Calculated properties

With PBEsol, we obtain for Ir substituting for Mg in akimotoite (MgSiO3) (R-3) (1 in 14) a net magnetic moment of the simulation cell (spin only) of 1 Bohr magnetons. Calculations on Cu4Cd2Si2Te3Se5 (Cm) with r2SCAN yield a mean nearest-neighbour (NN) distance of tellurium for a coordination number of 4 of 2.601 Å and a mean nearest-neighbour (NN) distance of selenium for a coordination number of 4 of 2.498 Å. With TM, we obtain for a Cu substitutional on Hg (CuHg) (site 2 of 2) in Hg₂MgS₄Zn (P3m1, #156) (1 in 8) (remark: doubtful: the moment doesn't fit the electron count, so bands are partly filled on this k-mesh) a net magnetic moment of the simulation cell (spin only) of 0.559 Bohr magnetons and a maximum spin magnetic moment on a single atom of 0.186 Bohr magnetons. With HSE12s, we obtain for a (112̄0)-oriented InNbS₂ surface (P6̄m2, #187) (8.2 Å film) a calculated energy gap of 0.0 eV. Calculations on Al₃Ca₃Ge₂Zn (P6̄2m, #189) with optB88-vdW yield a ΔHf of -0.5 eV atom⁻¹. Calculations on a (101̄1)-oriented Cu₂P₂Sn surface (P3̄m1, #164) (5.9 Å film) with SOGGA yield a work function of 4.6 eV. With PBEsol, we obtain for PbRu2O6 (P-31m) a V/N of 13 Å³ per atom. With r²SCAN+rVV10, we obtain for Hg₇STe₆ (I4̄m2, #119) a calculated gap between the highest occupied and lowest unoccupied levels of 0.000 eV. Calculations on Ga2BN2P (Imm2) with HSE06 yield an a of 3.199 Å, a length of lattice vector b of 9.281 Å, a c-axis length of 4.672 Å, a mass density of 5.009 g cm⁻³, a mean nearest-neighbour distance of 1.784 Å and a smallest interatomic separation of 1.585 Å. With HISS, we obtain for a (110)-oriented BaS₃V surface (Cmc2₁, #36) (5.7 Å film) (remark: doubtful: it includes the strain energy of another functional's geometry) a surface formation energy of 0.3 J/m^2. With HSEsol, we obtain for Co₃Fe₅NiPt (P4mm, #99) a calculated energy gap of 0.0 eV. With r2SCAN, we obtain for a (112̄0)-oriented KSbZn surface (P6₃/mmc, #194) (4.5 Å film) a conduction band minimum below the vacuum level of 2.1 eV. With r2SCAN, we obtain for Ge₂PdTi₂ (P4/mbm, #127) a V/N of 16 Å³ per atom. Calculations on a (0001)-oriented ordered W₀.₅Mo₀.₅Ru₃ surface (P3̄m1, #164) (8.6 Å film) with PBEsol yield a work function of 4.9 eV. Calculations on a S substitutional on Cl (SCl) in Ba₂ClH₂IO₂ (P3m1, #156) (1 in 4) with PBEsol yield a substitution energy of 3.4 eV. With PET-OMat-S (machine-learned potential), we obtain for Ge₃Hf₄Ni₄Si₅ (Cm, #8) a ΔHf of -0.5 eV atom⁻¹. With r²SCAN+D3(BJ)+SOC, we obtain for a neutral Nb vacancy (VNb) in NbW₇ (R3̄m, #166) (32-atom cell, Nb-rich) (remark: doubtful: it includes the strain energy of another functional's geometry) an energy of formation of 4.4 eV. Calculations on the (10-11) surface of W4Ni9 (R-3m) (3.9 Å film) with PBEsol yield a work function of 4.9 eV. With r2SCAN, we obtain for a slab model of the (001) surface of Mg₂ZnZr₂ (about 10 Å thick (on the ordered crystal's own axes)) a N(E) within ~0.2 eV of EF of 0.690 states/eV per atom. Calculations on Sc2Ti2SiGe (Imma) with PBEsol yield a ΔHf of -0.8 eV atom⁻¹. With PBEsol, we obtain for CdK₂SiTe₄ (I4̄2m, #121) (remark: doubtful) an average electronic part of the relative permittivity of 7.399 and an isotropically averaged refractive index n(λ → ∞) of 2.720. With HSE06, we obtain for a (110)-oriented AgAu₂Zn surface (P4/mmm, #123) (10.4 Å film) (remark: doubtful) a N(E) within ~0.2 eV of EF of 0.188 states/eV per atom. Calculations on CdS₂Se₁₀Zn₁₁ (R3, #146) (far pair) with r²SCAN+SOC (remark: doubtful: it includes the strain energy of another functional's geometry) yield a pair interaction energy (negative = attractive) of 0.050 eV. With PBEsol, we obtain for CoNi2Cu2Al5 (P4mm) (remark: without LO-TO splitting) a highest Γ-point phonon frequency of 394 cm⁻¹. Calculations on a (010)-oriented CuMg₂ surface (Fddd, #70) (6.7 Å film) with PET-OMat-S (machine-learned potential) yield a surface formation energy of 1.0 J/m^2. With HSE06, we obtain for a (112̄0)-oriented CaCu₂S₂ surface (P3̄m1, #164) (7.7 Å film) an ionization potential of 4.6 eV. Calculations on a neutral Lu vacancy (VLu) (8-fold site) in Lu₅Si₃ (P6₃/mcm, #193) (32-atom cell) with PBEsol yield a N(E) within ~0.4 eV of EF of 0.535 states/eV per atom. With r2SCAN, we obtain for a neutral O vacancy (VO) (site 3 of 4) in FeLiO₈W₂ (C2/c, #15) (48-atom cell, from the pure elements) (remark: not the ground state) an energy of formation of 3.9 eV. With HSE06, we obtain for a (101̄0)-oriented AlMn₂O₆ surface (P3̄1m, #162) (8.1 Å film) an ionization potential of 6.7 eV. Calculations on Ca2RuIrO6 (C2/m) with rMS-RPBEl (remark: doubtful: it includes the strain energy of another functional's geometry) yield an enthalpy of mixing ΔH_mix from the Cmcm end members CaIrO₃ and CaRuO₃ of -9.323 meV atom⁻¹. Calculations on the (11-20) surface of CsPo (P63/mmc) (6.2 Å film) with PBEsol yield a calculated energy gap of 0.0 eV. Calculations on CaGa₂LaPd₄ (P6̄m2, #187) with PBEsol yield a single-crystal elastic constant C33 of 92.34 GPa, a single-crystal elastic constant C44 of 27.70 GPa, a VRH Poisson's ratio of 0.314, a polycrystalline longitudinal elastic wave velocity vl of 3.964 km s⁻¹, a polycrystalline shear wave velocity of 2.065 km s⁻¹ and an elastic-constant Debye temperature TD of 256.2 K.